Simulation summary

We ran GAM on the Ba4GeBr4 (010) surface (C2/m) (9.5 Å film) and found that its ionization energy is 2.6 eV.
We ran r2SCAN meta-GGA on the BiGaCsH (11-20) surface (P3m1) (11.3 Å film) and found that its ionization energy is 3.7 eV.
We ran r²SCAN+rVV10 on the AlCd2AgO4 (100) surface (I-42m) (5.1 Å film) and found that its ionization energy is 6.4 eV.
We ran HISS on Se substituting for S (site 2 of 3) in a sheet of W2S3Te (4.17% Se) (remark: doubtful) and found that its ionization energy is 6.4 eV.
When the ilmenite-type SnZnO3 (10-11) surface (13.1 Å film) is calculated with vdW-DF-C09, the ionization energy is 6.7 eV.
We ran r²SCAN+rVV10 on the ZnCdBa2O2S2 (11-20) surface (P3m1) (8.2 Å film) and found that its ionization energy is 4.6 eV.
We ran r2SCAN meta-GGA on the ullmannite-type BiIrSe (001) surface (6.3 Å film) and found that its ionization energy is 4.7 eV.
We ran optB86b-vdW on the SrSiO3 (010) surface (Pna21) (11.3 Å film) and found that its ionization energy is 5.6 eV.